* InLu5N6 in C2/m, no. 12: hybrid DFT (HSE06) calculated band-gap energy 1.71 eV